Computed values

We ran HSE06 on r2SCAN geometries on an O atom (bonded to 2 Ga and 1 Zn at 1.84 to 1.95 Å) in non-crystalline InGaZnO4 (sample 6, generated by quenching, no defect introduced) (remark: such values missed their lab check; a learned potential made the glass) and found that its ¹⁷O C_Q is 3.90 MHz.